DFT results

Crystal  Space group  System  Theory  Remark  Result
β-Ga₂O₃:Ti (C2/m) with [Ti] = 1.6×10²¹ cm⁻³ (4.17% of the Ga sites)  -  periodic array of neutral dopants, site beside 6 O, at the undoped r2SCAN lattice, site symmetry m  r²SCAN  not checked against measurements; dopant states pin the Fermi level, so the carrier count is an estimate  spin-orbit correction to the Fermi energy measured from the conduction band minimum of the undoped host with rigid bands at the same electron density 0.000 eV
otherwise hydrogen-terminated Si(001) 2x1 surface with non-rebonded SB-type steps  -  reaction Br* + H* → HBr(g) (recombinative desorption) at two neighbouring atoms of a step's edge (Ge-Br and Ge-H), 4.73 nm² cell  rev-vdW-DF2//r2SCAN+rVV10  not checked against measurements; a state with two lone dangling bonds may have a lower, spin-polarized form  E_rxn, adsorbed final state, no desorption 2.08 eV
pseudomorphic Mo/Al(100)  -  -  RPBE  the same calculation in r2SCAN+rVV10 missed its lab check on wetting  formation energy per atom of monolayer 1 relative to the unstrained bulk metal (negative = wetting) 1.04 eV; energy per atom to add ML 2, referenced to strain-free bulk metal 0.40 eV; energy per atom to add ML 3, referenced to strain-free bulk metal 0.28 eV; energy per unit area to cover the bare substrate with one monolayer taken from the bulk metal 2.01 J m⁻²; binding energy per atom of the first monolayer relative to free atoms (positive = bound) 4.61 eV; energy per atom to bury the first monolayer beneath the top substrate layer -0.90 eV
α-trisilicon tetranitride  P31c  potassium interstitial defect (Kᵢ)  r²SCAN  this charge state isn't settled  Q_Bader(K), q = -1 0.74 e
amorphous indium-gallium oxide (1:1 In:Ga)  -  Ga atom (with a share of the trapped electrons; neighbours O at 1.89, 1.90 and 1.92 Å; nearest metal Ga at 2.50 Å; 1.72 Å from the defect) at an O vacancy (charge 0; the missing O was bonded to 3 Ga; nearest metals Ga at 1.5 Å, Ga at 1.7 Å, Ga at 2.5 Å, In at 3.0 Å and Ga at 3.3 Å)  r2SCAN ΔSCF  not checked against measurements; a learned potential made the glass  Ga 2p core-level binding energy shift relative to the Ga average in the defect-free film -0.43 eV
amorphous gallium-zinc oxide (2:1 Ga:Zn)  -  Ga atom (bonded to 4 O at 1.83 to 1.91 Å) (the higher in coupling of 2 such), defect-free, quenched sample 2  r2SCAN with semicore states  such values missed their lab check; a learned potential made the glass  ⁷¹Ga quadrupolar coupling constant C_Q -15.8 MHz
α-cristobalite SiO₂(101) with 4.9 single Si-OH groups per nm²  -  etch step (*NH)2(*O)SiF + HF(g) + HF(g) → (*NH)(*O)SiF2···*NH2 + HF(g) (HF adding across the Si-N back bond, with a second HF as the proton's relay; NH in place of two of the site's O neighbours), 1.63 nm² cell  r2SCAN+rVV10  -  zero-point-energy correction to the reactant co-adsorption energy before reaction 0.11 eV; difference in zero-point vibrational energy between the separated products and the separated reactants 0.18 eV
ionizing electron–Ru(CO) collision yielding CO⁺ + Ru + 2e in the gas phase  -  -  ωB97M-V//ωB97X-D3(BJ)  not checked against measurements; an atom's spin-orbit lowering may be too small  thermochemical reaction threshold ΔE(0 K) 16.12 eV
antipolar orthorhombic (Pbca) ZrO2 with Ni on 9.38% of the cation sites and compensating vacancies on 4.69% of the O sites  -  stress-free, one quasi-random Zr29Ni3O61 cell  LDA  not checked against measurements  minimum pseudocubic lattice parameter 5.002 angstrom; middle pseudocubic lattice parameter 5.066 angstrom; max(a_pc, b_pc, c_pc) 5.132 angstrom
clean ruthenium (0001) surface  -  reaction Ru(EtCp)(dmpd) → C14H19Ru* + H* (by C-H scission; Ru(EtCp)(dmpd) = (2,4-dimethylpentadienyl)(ethylcyclopentadienyl)ruthenium) at a full inhibitor layer of 3-hexyne (bound by hexyne → C6H9* + ½ H2; 3.2 per nm²), less one molecule per cell,, 1.57 nm² cell  optB88-vdW//r2SCAN+rVV10  not checked against measurements; an unconfirmed saddle  transition-state energy referenced to the reactants at infinite separation 0.82 eV; energy barrier with respect to the adsorbed state 1.62 eV; inhibitor-induced shift in transition-state energy (inhibited minus uninhibited surface, each at its best site) 1.87 eV
InGaZnO₄ in the amorphous phase  -  O atom (neighbours Ga at 1.88 Å (which has 4 O), Zn at 1.96 Å (4 O), In at 2.11 Å (5 O), In at 2.19 Å (5 O); 3.05 Å from the defect) at an O vacancy holding one H (charge +1; as H on metal; the missing O was bonded to 1 In, 1 Ga and 1 Zn; nearest metals Zn at 1.9 Å, Ga at 2.0 Å, In at 2.2 Å, Ga at 2.6 Å and Ga at 2.9 Å)  r²SCAN  such values missed their lab check; a learned potential made the glass  oxygen-17 quadrupolar coupling C_Q -2.06 MHz; asymmetry parameter η of the electric field gradient tensor 0.34
amorphous multicomponent oxide with In, Ga and Zn cations in a mole ratio of 3:1:1  -  O atom (bonded to 4 In; 3.91 Å from the defect) at interstitial H (charge +1; as a hydroxyl; nearest metals In at 2.4 Å, In at 2.5 Å, In at 2.6 Å, Ga at 3.1 Å and In at 3.1 Å)  r²SCAN  such values missed their lab check; a learned potential made the glass  oxygen-17 quadrupolar coupling C_Q 1.32 MHz; asymmetry parameter η of the electric field gradient tensor 0.73
nickel (Ni)  Fm3̄m  Au impurity on the (111) surface, unreconstructed, with the B step (close-packed, with a triangular microfacet), on the vicinal (332) surface with terraces 11.3 Å wide, one Au per 7.3 Å of step, with Au in place of a step-edge Ni atom  PBEsol  -  local magnetic moment on Au 0.0 μ_B
amorphous SiOₓ with x = 1.5 (modelled as Si44O66)  -  reaction Si-Si + NH3 → Si-NH2 + H-Si of one molecule with one Si-Si bond, at one 2.33 Å bond picked as typical, with the attacked Si bonded to 3 O and 1 Si, and the leaving Si to 1 O and 3 Si at angles of 104°, 108° and 114° to the bond, at the transition state  r2SCAN+rVV10  the glass is a bond-switching model; other bonds change too; the highest of 2 saddles  partial-Hessian imaginary frequency (remaining host atoms fixed) 794 cm-1; distance d between the Si at the site of attack and the leaving Si 2.34 angstrom; Si···N separation of the attacked centre and the guest molecule's N 1.91 angstrom; separation between the incoming molecule's N and the transferred H 1.71 angstrom; distance between the leaving Si and the transferred H 1.64 angstrom
diamond (carbon)  -  substitutional gallium (Ga_C), in its lowest form at each charge  DD-r2SCAN  -  lowest principal value of the force dipole tensor at defect charge q = 0 (positive when it dilates the crystal) 25.1 eV; intermediate eigenvalue of the elastic dipole tensor in charge state 0 (positive for lattice expansion) 34.7 eV; largest principal value of the elastic dipole tensor in charge state 0 (positive for lattice expansion) 34.7 eV
adsorbate-free Co(0001)  -  O atom (in MoO2; bonded to Mo, and to 3 Co of the surface) of the adsorbed product of the step MoO2Cl* → MoO2* + Cl* (earlier: MoO2Cl2 dissociates at its bond to Cl), coverage 1.19 per nm²  RPBE ΔSCF on r2SCAN+rVV10 geometries  its lab check passed, but had no case like this; the product may have lower forms  oxygen 1s electron binding energy below the Fermi level after calibration against a single experimental peak 530.47 eV